crystal  symmetry  system  method  remark  result
orthorhombic perovskite PbZrO₃  Pbam  germanium at the lead position, site 4g, CN = 4 (O), d_avg = 2.50 Å  r²SCAN with HSE06 band edges  -  q_max (stable charge states) 2 e
hydroxylated monoclinic HfO2(-111), with 2.3 terminal OH and 2.3 bridging OH per nm²  -  O atom (in C5CrO5; bonded to C; O-C 1.15 Å) of the adsorbed product of the step Cr(CO)6 → Cr(CO)5* + CO, coverage 0.76 per nm²  HSE06 ΔSCF on r²SCAN+rVV10 geometries  not checked against measurements; the product may have lower forms; less sure, as electrons probably drifted into a level that the hole pulls down  O 1s BE shift (reference: O attached to C in Cr(CO)₆ vapor) -1.76 eV
t-ZrO₂  -  iron at the zirconium position, Δμi = 0 for all elements, relative to the elemental phases  rev-vdW-DF2 with HSE06 band edges  not checked against measurements  formation energy with the Fermi level at midgap 7.17 eV; ground-state defect charge for EF − EV = Eg/2 -1 e
reaction Ir(hfac)(CO)2* + O* → Ir(hfac)(CO)* + CO2* on Ir(211)  -  hfac: hexafluoroacetylacetonate  rev-vdW-DF2  this method puts whole depositions too far uphill  reaction energy with each species adsorbed separately 0.50 eV
formation of [Ru(C₃H₂O₄)₂(H₂O)₂]²⁻ from [Ru(C₃H₂O₄)(H₂O)₄] and C₃H₂O₄²⁻ with release of 2 H₂O in aqueous solution  -  ligand, in any protonation state: malonate  ωB97M-V/SMD//B3LYP-D4 with no outer waters  this method missed its lab check; the method's mean absolute error on like measurements is 9.3 log units  log₁₀ K_bind (25 °C) 11.2; ΔG° of reaction at 25 °C -64.2 kJ/mol
WO3  P21/c  interstitial Ti  HSE06  a lower state may be missing; a less sure level; less sure for a partly filled d or f shell; the host's gap is unsure; this method missed its lab check  (4+/3+) CTL below the CBM 0.23 eV
O-covered ZrN(100) at a coverage of 4.8 O atoms/nm², starting from the clean surface  -  removal of one surface atom as NO(g), 0.84 nm^2 surface supercell  r²SCAN+rVV10  not checked against measurements; a rebuilt layer, which a real surface needn't reach; an upper bound  energy required for removal at the least strongly held site found, any ligands being taken from the surface 11.05 eV
Pmc21 MgZnO₂ doped with 1.3×10^21 cm^-3 H on O sites (3.12% substitution)  -  ordered alloy, periodic array of neutral dopants, site beside 2 Mg and 2 Zn, at the undoped r2SCAN lattice, site symmetry m, no spin-orbit coupling  TASK on r²SCAN geometries  the same calculation in HSE06 missed its lab check; another form is close in energy, and other methods may prefer it; the Fermi level is uncertain  EF − EV 4.584 eV; shift of the absorption edge to higher energy 0.817 eV
an O vacancy near the interface of Al-doped HfO2/SiO2 on Si(001)  -  0.8 Å into the amorphous SiO2 from interface 2, the first interface of SiO2 with HfO2, total charge 0, reaction: Si-Si + a free H atom → Si• + H-Si, or a bridge of H  HSE06  one path at one site in one model; may include a change elsewhere in the stack; not checked against measurements  E_init relative to the isolated neutral site and a free H atom 0.12 eV; transition-state energy relative to the neutral site plus a free H atom 0.17 eV; final-state energy relative to the neutral site and a free H atom -0.78 eV
SiO₂ on strained Si₀.₇₅Ge₀.₂₅(001) lattice-matched in plane to Si  -  O atom (bonded to 2 Si at 1.65 Å with an angle of 125°; 2.5 Å from the defect's centre; 1.4 Å into the Si0.75Ge0.25 from the interface) at interstitial H (charge 0; spin moment 1 μB; 0.6 Å into the amorphous SiO2 from the interface) in a stack  PBEsol ΔSCF on HSE06 geometries  atoms' shifts narrowly missed their lab check; one small model of the interface; the alloy is an ordered stand-in; the mean of any spin-split line; includes a wider rearrangement of the stack  O 1s core-level shift relative to the same atom in the defect-free structure 0.29 eV
rs-CaO (16-f.u. supercell, 4 Ca replaced with Zn)  -  stress-free P1 structure, one SQS configuration, axes of the pseudocubic cell with a ≤ b ≤ c  PBEsol  the same calculation in PBEsol on the r2SCAN+rVV10 structure missed its lab check; functionals give different space groups  optical relative permittivity parallel to a 4.24; high-frequency dielectric constant along b 4.19; ε∞ along c 4.19
reaction Mo((CH₃)₃CN)2(N(CH₃)₂)2* → Mo((CH₃)₃CN)2(N(CH₃)₂)* + N(CH₃)₂* on Mo(110) precovered with 9.1 CO per nm²  -  cell cross-section 1.75 nm^2  rev-vdW-DF2  this method missed its lab check on clean surfaces' barriers; it binds differently on the clean surface  transition-state destabilisation relative to the clean surface, both energies referenced to the gas (positive = less stable) 2.75 eV
SiHCl₃(ads) → SiHCl₂(ads) + Cl(ads) on NiSi₂(111) (Si termination, Si precoverage 15.6 nm⁻²)  -  cell cross-section 1.15 nm^2  rev-vdW-DF2  the saddle is mainly another motion than the bond's breaking  d(Si–Cl) at the transition state for the bond being cleaved 2.21 Å; magnitude of the imaginary frequency at the transition state in the rigid-slab approximation 28 cm-1; net QTAIM charge on the adsorbate in the transition state -0.50 e; zero-point energy contribution to the forward activation barrier -0.03 eV
α-cristobalite SiO2(101) with 4.9 single silanols per nm²  -  reaction O-H* + SbCl3 → O-SbCl2* + HCl (first ligand exchange), 1.63 nm² cell  transition-state theory on ωB97M-V//r²SCAN+rVV10 with a CCSD(T) cluster correction  r2SCAN+rVV10 missed its lab check on barriers; the products lie above the transition state  log10 r (r in s⁻¹ per free site), from the gas phase at 1 Torr and 100 °C -0.6; log10 r (r in s⁻¹ per free site), from the gas phase at 1 Torr and 200 °C -0.5; log10 r (r in s⁻¹ per free site), from the gas phase at 1 Torr and 300 °C -0.3; log10 r (r in s⁻¹ per free site), from the gas phase at 1 Torr and 400 °C -0.2; log10 k_ads→TS (k in s⁻¹) at 100 °C 2.8; log10 k_ads→TS (k in s⁻¹) at 200 °C 4.6
pristine (0001) facet of β-phase Si₃N₄  -  C atom (bonded to 3 H and C; 3.3 Å above the adsorbate-free surface's top heavy atom; one of 5 alike) of intact adsorbed SiH2(NHtBu)2, adsorbate coverage of 0.67 per nm²  r²SCAN ΔSCF on r²SCAN+rVV10 geometries  its lab check passed, but had no case like this; the surface is metastable, as it has a lower form; partly dissociated, with a bond stretched by over 18%; at best metastable, as a reacted form is lower  C 1s binding energy (referenced to the vacuum level of the adsorbate-free surface, calibrated to one measured line) 290.54 eV
a-InGaZnO (In:Ga:Zn = 2:1:3)  -  Zn atom (bonded to 4 O; to 5 O without the defect; 2.74 Å from the defect) at interstitial H (charge -1; as a hydroxyl; nearest metals Ga at 2.3 Å, In at 2.7 Å, Zn at 2.7 Å, In at 2.9 Å and In at 3.0 Å)  r²SCAN  not checked against measurements; a learned potential made the glass; the structure isn't a minimum in HSE06; it may ionize in a larger cell; metals trap two of the electrons, and in HSE06 such forms are almost never as stable as charge +1; without the cell's charged background, about 0.2 eV higher per unit of positive charge; with the core hole its sign may differ  initial-state ΔBE(Zn 1s) vs. the Zn mean in the defect-free film 0.08 eV; Zn 1s BE shift (initial state only, same atom, defective minus pristine) -0.33 eV
reaction AlH2(dmap)* → AlH(dmap)* + H* on Al-terminated NiAl(100)  -  dmap: 1-dimethylamino-2-propoxide  RPBE//rev-vdW-DF2  -  Ea from the adsorbed reactant 0.53 eV; ETS relative to the gas-phase reactant -1.49 eV
reaction chd* → cyclo[CH2CHCHCHCHCH]* + H* on Ru(0001) precovered with 1.9 (MeCp) per nm²  -  1.59 nm² cell, chd: 1,3-cyclohexadiene  rev-vdW-DF2  this method missed its lab check on clean surfaces' barriers; any barrier to entering the layer is left out  ETS relative to the gas-phase reactant -1.88 eV
gallium zinc oxide (amorphous, 1 Ga per 2 Zn)  -  Zn atom (bonded to 4 O; 3.84 Å from the defect) at an O vacancy holding two H (charge 0; as two H on metals; the missing O was bonded to 1 Ga and 3 Zn; nearest metals Ga at 1.7 Å, Zn at 2.2 Å, Zn at 2.4 Å, Zn at 2.5 Å and Zn at 3.3 Å)  r²SCAN  such values missed their lab check; a learned potential made the glass; includes a lasting rearrangement of the glass  C_Q (e²qQ/h) of ⁶⁷Zn 22.3 MHz; quadrupolar asymmetry parameter ηQ 0.24
reaction Ni(Me-amd)* + H* → Ni* + HMe-amd* on Ni/Si-terminated NiSi(010) (axes b < a < c)  -  HMe-amd: N,N'-dimethylacetamidine, Me-amd: N,N'-dimethylacetamidinate  RPBE//rev-vdW-DF2  the saddle is only one stage's, and another may be higher; DFT didn't follow the whole path  activation barrier from reactants adsorbed at infinite separation 1.10 eV
α-Al2O3  R-3c  Na on Al's site, charge -1, spin 1/2, about C1 symmetry, nucleus: O with 4 Al at 1.87 to 2.04 Å, 2.18 Å from the atom with the most spin  PBEsol on HSE06 geometries  -  isotropic ¹⁷O hyperfine constant A_iso -33.4 MHz; anisotropic part b of the ¹⁷O hyperfine interaction (A∥ = a_iso + 2b) -40.5 MHz; nuclear quadrupole coupling constant of ¹⁷O -4.02 MHz; Voronoi atomic spin population ρ 0.251 electrons
tetragonal SrTiO3  I4/mcm  Na on Sr's site, charge -1, atom: O with 2 Ti at 1.92 to 1.95 Å, 1 Na at 2.71 Å and 3 Sr at 2.73 to 2.84 Å, 2.7 Å from the defect  r²SCAN ΔSCF  such values missed their lab check  O 1s binding energy shift with respect to the corresponding site in the pristine bulk 0.03 eV; O 1s core-level binding energy shift relative to the average over O sites in the perfect crystal 0.03 eV; initial-state contribution to the O 1s core-level shift relative to the same site in the perfect crystal 0.06 eV; screening contribution to the O 1s binding-energy shift with respect to the corresponding site in the pristine crystal -0.03 eV
As dangling bond (backed by one Al, one Ga and one In) near the interface of Al₂O₃ on As-terminated In₀.₅Ga₀.₅As(001)  -  1.0 Å into the In0.5Ga0.5As from interface 2, the lower As-terminated (001) face of In0.5Ga0.5As against Al2O3, total charge 0, reaction: As-H + HCl → As-Cl + H2  r²SCAN  one path at one site in one model; an end point may not be fully relaxed; the climb out of an intermediate well exceeds this barrier; more than one step, with one saddle converged; not checked against measurements  energy barrier from the initial state to the transition state 0.11 eV
[Y(C₂H₄O₇P₂)(H₂O)₄]⁻(aq)  -  capped trigonal prismatic, singlet, ligand bound by 3 phosphoryl O, protonated at alcohol O; ligand, in any protonation state: 1-hydroxyethane-1,1-diphosphonate  B3LYP-D4/C-PCM with 12 explicit outer waters  -  Y–O(ligand phosphoryl) bond distance (mean) 2.327 Å; mean Y–O(water) bond distance 2.399 Å; total number of HBs donated to the outer solvating waters 7; number of solute–outer water hydrogen bonds with the solute as acceptor 11